Computed values

sulfur diffusion along the CSL heterointerface of Cu(111) and O-terminated low-quartz SiO<sub>2</sub>(0001), 4:1 lattice match, 0° rotation, strains of 2.8% and 2.8% in SiO<sub>2</sub> by DFT-PBEsol (remark: the same calculation in r2SCAN missed its lab check; an idealized interface) => activation energy for diffusion along [-101] (including any defect formation energy) 1.33 eV, activation energy for diffusion along [1-21] (including any defect formation energy) 1.33 eV
H diffusion along the Σ13 (320)[001] symmetric tilt grain boundary in fcc Cu by DFT-r2SCAN (remark: this method missed its lab check) => activation energy for diffusion along [001] (including any defect formation energy) 0.22 eV, activation energy for diffusion along [2-30] (including any defect formation energy) 0.62 eV, activation energy in the easiest direction minus the bulk value -0.15 eV, ΔQ + E<sub>seg</sub> for the direction of lowest activation energy, with ΔQ = Q<sub>gb</sub> − Q<sub>bulk</sub> -0.40 eV
Al diffusion along the Σ7 (321)[-111] symmetric tilt grain boundary in bcc Mo by DFT-r2SCAN (remark: this method missed its lab check) => activation energy for diffusion along [-111] (including any defect formation energy) 1.85 eV, activation energy for diffusion along [1-45] (including any defect formation energy) 3.61 eV, activation energy in the easiest direction minus the bulk value -2.60 eV, ΔQ + E<sub>seg</sub> for the direction of lowest activation energy, with ΔQ = Q<sub>gb</sub> − Q<sub>bulk</sub> -3.00 eV
N diffusion along the coincidence interface between Mo (110) and Ru (0001), 15:16 surface cells in registry, relative rotation 24.7°, ruthenium strained by 3% and 0.9% by DFT-r2SCAN (remark: this method missed its lab check; an idealized interface) => activation energy for diffusion along [-111] (including any defect formation energy) 1.32 eV, activation energy for diffusion along [1-12] (including any defect formation energy) 1.32 eV, activation energy in the easiest direction minus the bulk value 0.52 eV, ΔQ + E<sub>seg</sub> for the direction of lowest activation energy, with ΔQ = Q<sub>gb</sub> − Q<sub>bulk</sub> -0.36 eV
Pd diffusion along the coincidence interface between Cu (111) and Ru (0001), 13:12 surface cells in registry, relative rotation 16.1°, ruthenium strained by -2.7% and -2.7% by RPBE (remark: the same calculation in r2SCAN missed its lab check; an idealized interface) => activation energy for diffusion along [-101] (including any defect formation energy) 1.53 eV, activation energy for diffusion along [1-21] (including any defect formation energy) 1.53 eV, activation energy in the easiest direction minus the bulk value -0.29 eV, ΔQ + E<sub>seg</sub> for the direction of lowest activation energy, with ΔQ = Q<sub>gb</sub> − Q<sub>bulk</sub> -0.31 eV
In diffusion in bulk fcc Ir by DFT-r2SCAN (remark: this method missed its lab check) => overall diffusion activation energy (migration plus any defect formation) 3.94 eV
Zn grain boundary diffusion along the Σ9 (221)[1-10] symmetric tilt boundary in fcc Rh by DFT-r2SCAN (remark: this method missed its lab check) => activation energy for diffusion along [1-10] (including any defect formation energy) 1.94 eV, activation energy for diffusion along [11-4] (including any defect formation energy) 2.23 eV, activation energy in the easiest direction minus the bulk value -1.54 eV, ΔQ + E<sub>seg</sub> for the direction of lowest activation energy, with ΔQ = Q<sub>gb</sub> − Q<sub>bulk</sub> -1.64 eV
indium diffusion along the (10-12)[1-210] symmetric tilt grain boundary in hexagonal close-packed ruthenium by RPBE (remark: the same calculation in r2SCAN missed its lab check) => activation energy for diffusion along [1-210] (including any defect formation energy) 3.35 eV, activation energy for diffusion along [10-1-1] (including any defect formation energy) 4.00 eV, activation energy in the easiest direction minus the bulk value -1.08 eV, ΔQ + E<sub>seg</sub> for the direction of lowest activation energy, with ΔQ = Q<sub>gb</sub> − Q<sub>bulk</sub> -1.75 eV
in-plane Cu diffusion at the Al(111)/TiN(111) coincidence interface (N-terminated TiN), 13:12 lattice match, 16.1° rotation, strains of -1.7% and -1.7% in TiN by RPBE (remark: the same calculation in r2SCAN missed its lab check; an idealized interface; the clean interface may be only metastable) => activation energy for diffusion along [-101] (including any defect formation energy) 1.05 eV, activation energy for diffusion along [1-21] (including any defect formation energy) 1.05 eV, activation energy in the easiest direction minus the bulk value -0.10 eV, ΔQ + E<sub>seg</sub> for the direction of lowest activation energy, with ΔQ = Q<sub>gb</sub> − Q<sub>bulk</sub> -0.33 eV
H diffusion along the coincidence interface of Ir(111) with Al-terminated α-Al2O3(0001), matched at 3:1 surface cells, rotated by 30°, Al2O3 strained by -1.1% and -1.1% by DFT-PBEsol (remark: the same calculation in r2SCAN missed its lab check; an idealized interface; the cell's two interfaces act on each other across the thin layer) => activation energy for diffusion along [-101] (including any defect formation energy) 0.22 eV, activation energy for diffusion along [1-21] (including any defect formation energy) 0.22 eV
N diffusion along the coincidence interface of Ru(0001) with N-terminated WC-type TaN(0001), 16:13 lattice match, 13.9° rotation, strains of 2.2% and 2.2% in TaN by DFT-r2SCAN (remark: this method missed its lab check; an idealized interface; some host atoms leave their sites in the lowest form) => activation energy for diffusion along [2-1-10] (including any defect formation energy) 1.46 eV, activation energy for diffusion along [01-10] (including any defect formation energy) 1.46 eV, activation energy in the easiest direction minus the bulk value 0.45 eV, ΔQ + E<sub>seg</sub> for the direction of lowest activation energy, with ΔQ = Q<sub>gb</sub> − Q<sub>bulk</sub> -0.33 eV
in-plane Ru diffusion at the Rh(111)/TiN(111) coincidence interface (N-terminated TiN), 16:13 lattice match, 13.9° rotation, strains of -0.4% and -0.4% in TiN by DFT-r2SCAN (remark: this method missed its lab check; an idealized interface) => activation energy for diffusion along [-101] (including any defect formation energy) 2.39 eV, activation energy for diffusion along [1-21] (including any defect formation energy) 2.39 eV
C diffusion along the coincidence interface of Ir(111) with N-terminated wurtzite AlN(000-1), 4:3 lattice match, 30° rotation, strains of 1% and 1% in AlN by RPBE (remark: the same calculation in r2SCAN missed its lab check; an idealized interface) => activation energy for diffusion along [-101] (including any defect formation energy) 0.88 eV, activation energy for diffusion along [1-21] (including any defect formation energy) 0.88 eV, activation energy in the easiest direction minus the bulk value -0.61 eV, ΔQ + E<sub>seg</sub> for the direction of lowest activation energy, with ΔQ = Q<sub>gb</sub> − Q<sub>bulk</sub> -2.06 eV
Ni diffusion along the Σ9 (221)[1-10] symmetric tilt grain boundary in fcc Al by DFT-PBEsol (remark: the same calculation in r2SCAN missed its lab check) => activation energy for diffusion along [1-10] (including any defect formation energy) 0.64 eV, activation energy for diffusion along [11-4] (including any defect formation energy) 1.25 eV, activation energy in the easiest direction minus the bulk value -0.98 eV, ΔQ + E<sub>seg</sub> for the direction of lowest activation energy, with ΔQ = Q<sub>gb</sub> − Q<sub>bulk</sub> -1.79 eV
H diffusion along the coincidence interface of Mo(110) with Ta-terminated WC-type TaN(0001), matched at 15:14 surface cells, rotated by 0.4°, TaN strained by 1.4% and -0.7% by DFT-r2SCAN (remark: this method missed its lab check; an idealized interface) => activation energy for diffusion along [-111] (including any defect formation energy) 0.74 eV, activation energy for diffusion along [1-12] (including any defect formation energy) 0.71 eV, activation energy in the easiest direction minus the bulk value 0.54 eV, ΔQ + E<sub>seg</sub> for the direction of lowest activation energy, with ΔQ = Q<sub>gb</sub> − Q<sub>bulk</sub> -0.29 eV
Cl diffusion along the symmetrical [1-10] tilt boundary (Σ = 3, (112) boundary plane) in body-centred cubic W by RPBE (remark: the same calculation in r2SCAN missed its lab check; metastable, as the host can rebuild around the defect) => activation energy for diffusion along [1-10] (including any defect formation energy) 3.44 eV, activation energy for diffusion along [11-1] (including any defect formation energy) 3.27 eV